Simulation summary

At the r²SCAN+rVV10 level, C3H4CuN3S in P21/c shows a root-mean-square displacement of Cu along one axis at 0 K of 0.053 angstrom, a root-mean-square displacement of C along one axis at 0 K of 0.064 angstrom, a root-mean-square displacement of N along one axis at 0 K of 0.060 angstrom, a root-mean-square displacement of H along one axis at 0 K of 0.148 angstrom and a root-mean-square displacement of S along one axis at 0 K of 0.054 angstrom. According to r²SCAN, lanthanum monosilicate (La₂SiO₅) in #15 has a root-mean-square displacement of La along one axis at 0 K of 0.034 angstrom, a root-mean-square displacement of Si along one axis at 0 K of 0.042 angstrom and a root-mean-square displacement of O along one axis at 0 K of 0.061 angstrom. According to r²SCAN, Ga4AsP3 in P-43m has a root-mean-square displacement of Ga along one axis at 0 K of 0.042 angstrom, a root-mean-square displacement of As along one axis at 0 K of 0.039 angstrom and a root-mean-square displacement of P along one axis at 0 K of 0.046 angstrom. According to r²SCAN, Pd₅HfSi in #123 has a root-mean-square displacement of Hf along one axis at 0 K of 0.030 angstrom, a root-mean-square displacement of Pd along one axis at 0 K of 0.034 angstrom and a root-mean-square displacement of Si along one axis at 0 K of 0.047 angstrom. At the r²SCAN+U level, CsCrC₂O₆ in #148 shows a root-mean-square displacement of Cs along one axis at 0 K of 0.047 angstrom, a root-mean-square displacement of Cr along one axis at 0 K of 0.039 angstrom, a root-mean-square displacement of C along one axis at 0 K of 0.050 angstrom and a root-mean-square displacement of O along one axis at 0 K of 0.059 angstrom. At the r²SCAN level, IrScBa₃O₆ in #167 shows a root-mean-square displacement of Ba along one axis at 0 K of 0.035 angstrom, a root-mean-square displacement of Sc along one axis at 0 K of 0.039 angstrom, a root-mean-square displacement of Ir along one axis at 0 K of 0.026 angstrom and a root-mean-square displacement of O along one axis at 0 K of 0.057 angstrom. At the r²SCAN level, mazorite (tribarium phosphate) shows a root-mean-square displacement of Ba along one axis at 0 K of 0.038 angstrom, a root-mean-square displacement of P along one axis at 0 K of 0.042 angstrom and a root-mean-square displacement of O along one axis at 0 K of 0.062 angstrom. According to r²SCAN, LaNiIn4 in Cmcm has a root-mean-square displacement of La along one axis at 0 K of 0.038 angstrom, a root-mean-square displacement of Ni along one axis at 0 K of 0.046 angstrom and a root-mean-square displacement of In along one axis at 0 K of 0.041 angstrom.